At the HSE level, BiYAg₂S₄ (space group R3̄m) shows a calculated VBM–CBM gap of 1.49 eV.
According to HSE, SrIn2Po4 (space group Cccm) has a calculated VBM–CBM gap of 0.98 eV.